Computed values

Compound & Case & Method & Remark & Classical activation energy for electron capture at charge 0, from the CC diagram [eV] & Marcus barrier for conduction-band electron capture by the 0 charge state [eV] \\
\hline
wurtzite AlN & hafnium at the aluminum position (Hf_Al), spin state with total moment 1 μB for defect charge 0 and 2 μB for defect charge -1 & r2SCAN & the spin is unsure; such barriers missed their lab check, and real ones can be far lower & 0.22 & 0.21 \\